Calculated properties

formula & space group & system & functional & remark & result \\
\hline
amorphous InGaZnO4 of low density (5.53 g/cm³) & - & O atom (bonded to 1 In, 1 Ga and 2 Zn; 3.13 Å from the defect) at an O vacancy (charge +2; the missing O was bonded to 3 In and 1 Zn; nearest metals In at 2.2 Å, In at 2.4 Å, In at 2.8 Å, In at 3.3 Å and Zn at 3.5 Å) & LAK on r2SCAN geometries & such values missed their lab check; a learned potential made the glass; includes a lasting rearrangement of the glass & quadrupole coupling C_Q of ¹⁷O 3.95 MHz \\
N-site O substitutional in a freestanding hexagonal BN sheet & - & - & HSE06 & such sites, shapes and spins missed their lab check & net spin moment (charge +1) 0.0 μB; distance from the O atom to its nearest neighbour, B (charge +1) 1.49 Å; Bader charge of the O atom (charge +1) -1.64 e; net spin moment (charge 0) 1 μB; distance from the O atom to its nearest neighbour, B (charge 0) 1.44 Å; Bader charge of the O atom (charge 0) -1.66 e \\
gas-phase reaction SiHF3 → SiF2 + HF & - & - & ωB97M-V//PBE0-D3(BJ) & this method missed its lab check on main-group barriers & activation enthalpy at 298 K (one step) 353.1 kJ/mol \\
gaseous Mo(CO)2⁺ & - & sextet, cation of: dicarbonylmolybdenum & B2GP-PLYP-D3(BJ)//ωB97X-D3(BJ) & the doublet is spin-contaminated, so the true gap may differ much & electronic energy of the doublet relative to the sextet 0.57 eV \\
ionizing collision of an electron with a free TeOCl molecule producing TeCl + O⁺ + 2e & - & - & PBE0-D3(BJ)//ωB97X-D3(BJ) & not checked against measurements & thermochemical threshold energy at 0 K 17.39 eV \\
interstitial O$_{2}$ in amorphous In-Ga-O (In:Ga = 2:1) & - & site bordering a void, geometry at charge 0: spin-triplet O$_{2}$, both O atoms without metal bonds & r2SCAN & a learned potential made the glass; not checked against measurements, and a related check on crystals missed; one site in one model; includes a lasting rearrangement of the glass & effective correlation energy U -0.39 eV \\
ferroelectric LiNbO3 & R3c & H on O's site & HSE06 & this method missed its lab check on levels & zero phonon line (hole capture at charge 0) 4.38 eV; relaxation energy (hole capture at charge 0) 1.09 eV; mean phonon energy (hole capture at charge 0) 88 meV; lower bound on the Huang Rhys factor (hole capture at charge 0) 12.3; classical barrier to nonradiative capture (hole capture at charge 0) 2.49 eV; emission peak if radiative (hole capture at charge 0) 3.29 eV \\
OH-terminated amorphous HfO$_{2}$ (6.7 OH nm⁻²) & - & reaction [C5HF6O2]* + HfCp(NMe2)3 → NMe2* + [C5HF6O2]Hf(C5H5)(NMe2)2* (HfCp(NMe2)3 = (cyclopentadienyl)tris(dimethylamido)hafnium) at a full inhibitor layer of hexafluoroacetylacetone (enol) (bound by Hhfac + OH* → C5HO2F6* + H2O; 2.5 per nm²), supercell area of 1.19 nm² & rev-vdW-DF2//r2SCAN+rVV10 & not checked against measurements; from a constrained structure, not a true saddle; one patch of a glass that a learned potential made & transition-state energy (relative to the separated reactants) 3.77 eV; activation barrier (from the adsorbed state) 4.38 eV \\
isolated neutral He–Rh atom pair & - & lowest state found, classical two-body scattering using the repulsive portion of V(R), COM collision energy & scalar-relativistic r2SCAN & not checked against measurements & momentum-transfer cross section (at 100 eV) 1.50 Å²; momentum-transfer cross section (at 300 eV) 0.790 Å²; momentum-transfer cross section (at 1000 eV) 0.333 Å²; momentum-transfer cross section (at 3000 eV) 0.119 Å² \\
magnesium-doped ZrO$_{2}$, monoclinic P21/c polymorph, 3.12% cation-site substitution, 1.56% of O sites vacant as compensation & - & on a (001) polar-phase template at +2% epitaxial strain, in its own energetically favored orientation, one Zr$_{31}$MgO$_{63}$ quasirandom configuration & r2SCAN & not checked against measurements & mean static permittivity (at fixed strain) 19.6; static permittivity normal to the film (at fixed strain, with its long axis in the film's plane and its twofold axis in the film's plane) 21.8; mean optical permittivity 4.76; lowest principal static permittivity (at fixed strain) 16.8; middle principal static permittivity (at fixed strain) 20.2; highest principal static permittivity (at fixed strain) 21.8 \\
gas-phase reaction SiF3(NHMe) → SiHF3 + HN=CH2 & - & - & transition-state theory on PBE0-D3(BJ) & not checked against measurements & log10 of the high-pressure rate constant in s⁻¹ (200 °C) -24.7; log10 of the high-pressure rate constant in s⁻¹ (300 °C) -18.1; log10 of the high-pressure rate constant in s⁻¹ (400 °C) -13.5 \\
c-[CCCHCHCHCH]* + O* → c-[CCCCHCHCH]* + OH* on Mo(321) & - & - & rev-vdW-DF2 & this method missed its lab check; the barrier may be too low, as DFT didn't follow the whole path & activation barrier from the separately adsorbed reactants 1.64 eV \\
gaseous tetrakis(diethylamido)titanium (Ti(NEt2)4) & - & N atom (bonded to 2 C and Ti; one of 4 alike), single molecule in vacuum & PBEsol ΔSCF on r2SCAN+rVV10 geometries & - & core-level N 1s binding energy (from the vacuum level, calibrated to one measured line) 402.60 eV; core-level N 1s binding-energy shift (relative to N bonded to 3 H in gaseous NH3) -2.92 eV \\
CH$_{3}$N adsorbed on the Al-terminated (110) surface of γ-TiAl & - & - & r2SCAN+rVV10//rev-vdW-DF2 & the same calculation in rev-vdW-DF2 missed its lab check; the slab's lower magnetic state isn't used & formation energy (against CH4(g), NH3(g) and H2(g)) 0.03 eV \\
Ru(0001), with a quarter layer of O in hcp hollows (2×2) & - & surface Ru atom (bonded to 9 Ru, and to Cl of the adsorbate; 1.2 Å below the adsorbate-free surface's top heavy atom; one of 3 alike) beside the adsorbed product of the step HfCl4 → HfCl3* + Cl*, coverage 0.99 per nm² & r2SCAN+rVV10 & the product may have lower forms & shortest bond length Ru-Ru 2.58 Å; longest bond length Ru-Ru 2.76 Å; bond length Ru-Cl (to the adsorbate) 2.48 Å \\
GaN & - & Ge incorporated on the Ga sublattice, lowest-energy configuration for each charge state & r2SCAN & not checked against measurements & relaxation volume (charge +1, Fermi level at the valence band top) -0.5 Å³; relaxation volume (charge +1, Fermi level at the conduction band bottom) 5.2 Å³; slope of the formation energy with tensile biaxial strain in the (001) plane (charge +1, Fermi level at the valence band top) -20 meV/%; slope of the formation energy with tensile strain under uniaxial stress along [100] (charge +1, Fermi level at the valence band top) -7 meV/% \\